compound & case & theory & remark & ETS relative to the separated reactants [eV] & energy barrier with respect to the adsorbed state [eV] & ΔETS, inhibited minus uninhibited surface, each at its best site [eV] & reaction energy to the adsorbed products, relative to the separated reactants [eV] & ΔE_rxn (separated reactants → separated products) [eV] \\
\hline
amorphous SiO₂ surface with an OH density of 4.1 nm⁻² & reaction O-H* + HfCp(OMe)3 → O-Hf(C5H5)(OMe)2* + MeOH (HfCp(OMe)3 = (cyclopentadienyl)trimethoxohafnium) at a full inhibitor layer of (dimethylamino)trimethylsilane (bound by SiMe3(NMe2) + H* → SiC3H9* + C2H7N; 2.8 per nm²), surface cell area 1.45 nm² & optB88-vdW//r²SCAN+rVV10 & not checked against measurements; one patch of a glass that a learned potential made; the slab has a lower form & 0.47 & 1.44 & 1.74 & 0.37 & 0.67 \\